First-principles data

| formula | symmetry | case | functional | result | expt. |
|---|---|---|---|---|---|
| SnCd2F6 | I4/mmm, #139 | (100) surface plane, 4.0 Å slab | HSE06@PBE | computed minimum direct energy gap 3.987 eV | - |
| MnCo3Si4 | R3 | - | GGA-PBEsol | magnetic moment per atom 0.18 Bohr magnetons per atom | - |
| cubic AlP | - | - | r2SCAN meta-GGA | cell length a 5.481 Å; mass density 2.338 g/cc; mean nearest-neighbor separation 2.373 Å; smallest interatomic separation 2.373 Å | a = 5.46 Å (cubic), density = 2.41 g/cm³ |
| MgZnHgTe3 | Imm2 | (100) surface, 8.9 Å film | PET-OMAD-S (machine-learned potential) | γ_surf 0.25 J m⁻² | - |
| ZrBr3 | P63/mcm, #193 | Ti-on-Zr substitution, on 1 of 6 sublattice sites | DFT-LDA | total spin magnetic moment of the cell 0.724 μ_B; highest spin magnetic moment among all atomic sites 0.592 μ_B | - |
| La2Ni2In | P4/mbm | (100) surface, 15.0 Å film | GGA-PBEsol | work function Φ 2.70 eV | - |
| Mg4As2BrCl | P2/m | - | PBE+D3 | alloy formation enthalpy from the R-3m parent compounds Mg2AsBr and Mg2AsCl 3.426 meV per atom | - |
| TaNb3O8 | Cmmm, #65 | neutral Nb monovacancy (site 2 of 2), 24-atom supercell, referenced to the pure elements | GGA-PBEsol | defect formation enthalpy ΔH_f 1.36 eV | - |